Calculated properties

- V5CrMn4 [P4/mmm]: r²SCAN mean Bader charge (V) 0.59 e, mean Bader charge (Cr) -0.40 e, mean Bader charge (Mn) -0.63 e
- Zn3Ti3C [Fd-3m]: r²SCAN mean Bader charge (Ti) 1.38 e, mean Bader charge (Zn) -0.65 e, mean Bader charge (C) -2.21 e
- RhPd2Pt [P4/mmm]: r²SCAN mean Bader charge (Rh) 0.17 e, mean Bader charge (Pd) 0.05 e, mean Bader charge (Pt) -0.27 e
- Ca2SrGeN [P4/mmm]: r²SCAN mean Bader charge (Sr) 1.33 e, mean Bader charge (Ca) 1.37 e, mean Bader charge (Ge) -2.07 e, mean Bader charge (N) -2.01 e
- La2CoPd [Amm2]: r²SCAN mean Bader charge (La) 1.19 e, mean Bader charge (Co) -1.05 e, mean Bader charge (Pd) -1.33 e
- AlZrSc2O [P4/mmm]: r²SCAN mean Bader charge (Sc) 1.31 e, mean Bader charge (Zr) 0.83 e, mean Bader charge (Al) -1.88 e, mean Bader charge (O) -1.58 e
- ZnCu3Ca2 [Fmmm]: r²SCAN mean Bader charge (Ca) 1.39 e, mean Bader charge (Cu) -0.75 e, mean Bader charge (Zn) -0.53 e
- MnSn2 [Fddd]: r²SCAN mean Bader charge (Mn) 0.27 e, mean Bader charge (Sn) -0.14 e
- Ta2PdS6 [C2/m]: r²SCAN+rVV10 mean Bader charge (Pd) 0.30 e, mean Bader charge (Ta) 2.11 e, mean Bader charge (S) -0.76 e
- AlZn6Ag5 [Immm]: r²SCAN mean Bader charge (Ag) -0.33 e, mean Bader charge (Zn) 0.14 e, mean Bader charge (Al) 0.77 e
- NiSbAs [Pmn2_1]: r²SCAN mean Bader charge (Ni) -0.10 e, mean Bader charge (Sb) 0.35 e, mean Bader charge (As) -0.25 e
- Sr5P8 [C2/m]: r²SCAN+rVV10 mean Bader charge (Sr) 1.44 e, mean Bader charge (P) -0.90 e
- In2La6Ge [P-62m]: r²SCAN mean Bader charge (La) 0.94 e, mean Bader charge (In) -1.79 e, mean Bader charge (Ge) -2.03 e
- PtS2 [Fd-3m]: r²SCAN mean Bader charge (Pt) 0.54 e, mean Bader charge (S) -0.27 e
- Co7Ni2Ir [C2/m]: r²SCAN mean Bader charge (Co) 0.14 e, mean Bader charge (Ni) -0.15 e, mean Bader charge (Ir) -0.66 e
- Y11Si10 [I4/mmm]: r²SCAN mean Bader charge (Y) 1.57 e, mean Bader charge (Si) -1.73 e